Simulation summary

## tetragonal Au12Mn3Sc (P4/mmm, #123)
PBEsol results
remark: not the ground state
net spin moment: 0.83 μB/atom

## orthorhombic NiFeTa3 (Cmme, #67)
vdW-DF2 results
net spin moment: 0.28 μB/atom

## trigonal PdRhSrO6 (P312, #149)
N12 results
net spin moment: 0.32 μB/atom

## TaRhCoPt (Pmmm), +1% uniaxial strain along [001]
LDA (VWN) results
net spin moment: 0.06 μB/atom

## BaPbMnO4 (I4mm)
PBEsol results
remark: doubtful: it relaxed to a cell whose proportions differ from the given one's by over 8%
net spin moment: 0.00 μB/atom

## hexagonal Ni2Au3Ca (P6/mmm, #191)
r²SCAN results
net spin moment: 0.09 μB/atom

## RbIrPO6 (P312)
OFR2 results
net spin moment: 0.14 μB/atom

## cubic GaV2S4 (Fd-3m, #227)
PBEsol+SOC results
remark: not the ground state
net spin moment: 0.67 μB/atom

## trigonal MnHgSeTe (P3m1, #156)
SOGGA results
net spin moment: 1.23 μB/atom

## AlB2-type chromium diboride (P6/mmm, #191), +0.5% uniaxial strain along [0001]
LAK results
net spin moment: 0.00 μB/atom

## tetragonal PtCoFe9Mn (I4/mmm, #139), I4/mmm order with 100% unlike pairs
BEEF-vdW results
net spin moment: 2.33 μB/atom

## tetragonal Cu9FeTi2 (P4/mmm, #123)
optPBE-vdW results
remark: doubtful
net spin moment: 0.37 μB/atom

## trirutile VTa2O6, +3% biaxial strain in the (001) plane, other dimensions held
EV93 results
remark: not the ground state
net spin moment: 0.33 μB/atom

## orthorhombic AlPt2Mn (Cmmm, #65), +3% biaxial strain in the (010) plane, other dimensions held
rVV10 results
remark: not the ground state
net spin moment: 1.08 μB/atom

## tetragonal InCoHf2 (P4/mmm, #123), spins alternating (110) planes
r²SCAN results
net spin moment: 0.00 μB/atom

## monoclinic SnNiNa2O4 (P2/m, #10), spins up-up-down
PBEsol+U results
net spin moment: 0.08 μB/atom